Simulation summary

At the DFT-r2SCAN level, a Ga atom (bonded to 4 O; 3.09 Å from the defect) at interstitial H (charge -1; as a hydroxyl; nearest metals Ga at 2.3 Å, Zn at 2.4 Å, In at 2.6 Å, Zn at 2.9 Å and In at 3.0 Å) in low-density a-InGaZnO4 model with ρ = 4.75 g·cm⁻³ (remark: not checked against measurements; a learned potential made the glass; metals trap two of the electrons, and in HSE06 such forms are almost never as stable as charge +1; without the cell's charged background, about 0.2 eV higher per unit of positive charge; with the core hole its sign may differ) shows an initial-state ΔBE(Ga 1s) vs. the Ga mean in the defect-free film of 0.21 eV and an initial-state chemical shift of the Ga 1s XPS binding energy from the same atom's defect-free value of -0.12 eV.